DFT results

Within vdW-DF-cx, AsPSe8Y2 in I-4m2 (remark: doubtful) is found to have an average DOS within approximately ±0.4 eV of the Fermi level of 0.348 states/eV per atom.
zeta-FeZn13 was studied in r²SCAN, where its average DOS within approximately ±0.4 eV of the Fermi level equals 0.285 states/eV per atom.
Within r²SCAN, La2Ni8AlGa in P-6m2 (remark: doubtful: the average over energy may be far from the value at the Fermi level itself, and can even change the other way) is found to have an average DOS within approximately ±0.4 eV of the Fermi level of 0.663 states/eV per atom.
Zr2WVO8 in Cmmm was studied in PBEsol, where its average DOS within approximately ±0.4 eV of the Fermi level equals 0.490 states/eV per atom, its spin polarization near the Fermi level equals 60.31 % and its maximum site-projected spin moment equals 1.682 Bohr magnetons.
Within r2SCAN+D3(BJ), Al3In3N4Sb2 in P3m1 is found to have an average DOS within approximately ±0.4 eV of the Fermi level of 0.188 states/eV per atom.
Within r²SCAN, AgAl12NiRh2 in I4/mmm is found to have an average DOS within approximately ±0.4 eV of the Fermi level of 0.328 states/eV per atom.
Within PBEsol, O5PW in Pnma (+2% axial strain along [010] at fixed cross-section) (remark: doubtful) is found to have an average DOS within approximately ±0.4 eV of the Fermi level of 0.365 states/eV per atom.
Within PBE, AlCoNb in Amm2 (+1% axial strain along [010] at fixed cross-section) is found to have an average DOS within approximately ±0.4 eV of the Fermi level of 0.946 states/eV per atom.